DFT results

Compound; Space group; System; Theory; Remark; Bulk elastic modulus [GPa]; measured
tetragonal Al2NP; #115; -; MACE-MPA-0 (machine-learned potential); -; 127; -
triclinic MgCdZn2O4; #1; -; SevenNet-0 (machine-learned potential); -; 106; -
Rb2Cs2PCl; R-3m; -; PET-OMat-S (machine-learned potential); -; 9; -
orthorhombic Al8As7P; #25; -; GGA-PBEsol; -; 74; -
trigonal Hg2BeTe3; #156; -; MACE-MPA-0 (machine-learned potential); -; 40; -
trigonal Li18Ga5Si3; #156; -; PET-OMat-S (machine-learned potential); -; 31; -
trigonal WPd2NiSi2; #156; -; PET-OMat-S (machine-learned potential); -; 181; -
cubic NbCo; #221; -; GGA-PBE; -; 193; -
orthorhombic WGeSi; #26; -; PET-OMAD-S (machine-learned potential); -; 195; -
trigonal HfSiC2; #156; -; PET-OMat-S (machine-learned potential); -; 164; -
tetragonal ZrTaC2; #123; -; GGA-PBEsol; -; 289; -
rhombohedral LiBiF4; #166; -; LDA; -; 58; -
cubic InCd3; #221; at the lattice parameters of NbCd3; r²SCAN; -; 111; -
NaCdP; P63mc; -; GGA-PBE; -; 29; -
orthorhombic AuOH; #70; -; BLYP; -; 98; -
rhombohedral MgInAlO4; #160; -; MACE-MPA-0 (machine-learned potential); -; 154; -
trigonal InGa4AlN6; #156; -; MACE-MPA-0 (machine-learned potential); -; 153; -
trigonal MgCd3Zn2O6; #156; -; SevenNet-0 (machine-learned potential); -; 103; -
rhombohedral AuSnTeSe; #160; -; PET-OMat-S (machine-learned potential); -; 55; -
HfAs; Fm-3m; -; GGA-PBEsol; -; 138; -
ZrIr3Si3Ge; Pm; -; PET-MAD-S 1.6 (machine-learned potential); -; 158; -
cubic MnS; #225; -; GGA-PBE; not the ground state; 56; bulk modulus 72 GPa
rock-salt BaTe; -; -; r²SCAN; -; 30; bulk modulus 29.4 GPa (high-pressure x-ray diffraction)
CaF2-type AuIn2; -; -; LDA; -; 85; -
cubic BaCaZr2O6; #225; -; SevenNet-0 (machine-learned potential); -; 156; -
rhombohedral Ga4AlP5; #160; -; GFN1-xTB (tight binding); -; 69; -
cubic Ge5C3; #215; -; GFN1-xTB (tight binding); -; 121; -
rhombohedral InGa4As5; #160; -; MACE-MPA-0 (machine-learned potential); -; 58; -
tetragonal BaCu2Se2; #139; -; r²SCAN; -; 62; -
rhombohedral TiBiFe2O6; #146; -; PET-OMat-S (machine-learned potential); not the ground state; 139; -
tetragonal TaMoC2; #123; at the lattice parameters of ZrTaC2; SevenNet-0 (machine-learned potential); -; 199; -
tetragonal ZrVC2; #123; -; SevenNet-l3i5 (machine-learned potential); -; 234; -